Simulation summary

formula; case; theory; remark; result
Si(001)-2×1 surface without adsorbates; band of the Ge-H stretch of GeH2 bonded to Ge (one mode per cell) at the reacting site after the step Ge2H6(g) → Ge2H5* + H* (at the two atoms of one dimer (bare Ge and bare Ge)), supercell cross-section 2.4 nm²; r2SCAN+rVV10; the product may have lower forms; "mean length of the stretching bonds 1.534 Å; Cartesian force constant between the bond's two atoms (along the bond) 15.5 eV/Å²"
hydroxylated monoclinic HfO2(-111), with 2.3 terminal OH and 2.3 bridging OH per nm²; band of the Ta-O stretch of O bonded to Hf and Ta (one mode per cell) at the reacting site after the step O-H* + TaCl5 → O-TaCl4* + HCl, 1.3 nm² cell; PBEsol; the product may have lower forms; mean length of the stretching bonds 1.820 Å
NH2/NH-terminated amorphous Si3N4 (4.3 NH2/nm², 4.3 NH/nm²); band of the symmetric C-H stretch of CH3 bonded to Si (3 modes per cell) at the reacting site after the step N-H* + SiMe3(NMe2) → N-SiMe3* + HNMe2, supercell cross-section 1.2 nm²; rev-vdW-DF2; "one small patch, and a learned potential made the glass; the product may have lower forms"; mean length of the stretching bonds 1.104 Å
α-cristobalite SiO2(101) with 4.9 single silanols per nm²; band of the O-H stretch of weakly hydrogen-bonded OH bonded to Si (one mode per cell) at the reacting site before the step O-MoCl4* + SiH4 → O-MoHCl3* + SiH3Cl (earlier: MoCl5 binds at O-H and loses Cl as HCl), 1.6 nm² cell; r2SCAN+rVV10; -; "mean length of the stretching bonds 0.968 Å; Cartesian force constant between the bond's two atoms (along the bond) 46.1 eV/Å²; hydrogen-bond length from H to Cl 2.33 Å"
TiN(111) with 1 ML O in the next-layer N positions and H on one third of the O; "band of the symmetric Ti-O stretch of O bonded to three Ti (mixed with the symmetric Ti-O stretch of OH bonded to three Ti; the higher in wavenumber of 2 such; one mode per cell), supercell cross-section 0.9 nm²"; rev-vdW-DF2; an idealized termination; mean length of the stretching bonds 1.976 Å
OH-terminated amorphous InGaZnO4 (6.9 OH nm⁻²); band of the O-H stretch of OH bonded to Ga (one mode per cell) at the reacting site before the step O-H* + O-SiH3* → (O)2SiH2* + H2 (earlier: SiH3(NiPr2) binds at O-H and loses NiPr2 as HNiPr2), supercell cross-section 1.2 nm²; r2SCAN+rVV10; one small patch, and a learned potential made the glass; "mean length of the stretching bonds 0.962 Å; Cartesian force constant between the bond's two atoms (along the bond) 50.0 eV/Å²"
Ru(0001) with no preadsorbed species; band of the symmetric Ru-C stretch of CH3 bonded to three Ru (one mode per cell) at the reacting site after the step NMe2* → NMe* + CH3* (earlier: NMe2 is adsorbed alone), supercell cross-section 1.0 nm²; rev-vdW-DF2; the product may have lower forms; mean length of the stretching bonds 2.291 Å
Rh(111) with no preadsorbed species; band of the antisymmetric Mo-O stretch of O bonded to Mo and Rh (one mode per cell) at the reacting site before the step MoO2Cl* → MoO2* + Cl* (earlier: MoO2Cl2 dissociates at its bond to Cl), supercell cross-section 1.0 nm²; r2SCAN+rVV10; -; "mean length of the stretching bonds 1.761 Å; Cartesian force constant between the bond's two atoms (along the bond) 31.4 eV/Å²"
bare Mo(110); band of the symmetric Mo-Cl stretch of Cl bonded to two Mo (one mode per cell) at the reacting site after the step MoCl5 → MoCl4* + Cl*, 1.1 nm² cell; PBEsol; the product may have lower forms; mean length of the stretching bonds 2.413 Å
hydroxylated α-Al2O3(0001) (15.3 bridging OH/nm²); "band of the O-H stretch of hydrogen-bonded OH bonded to two Al (the lower in wavenumber of 2 such; one mode per cell) at the reacting site after the step O-H* + (O)2MoF4* → (O)3MoF3* + HF (earlier: MoF6 binds at O-H and loses F as HF, then the grafted group loses F as HF to another O-H), supercell cross-section 1.4 nm²"; PBEsol; the product may have lower forms; mean length of the stretching bonds 0.990 Å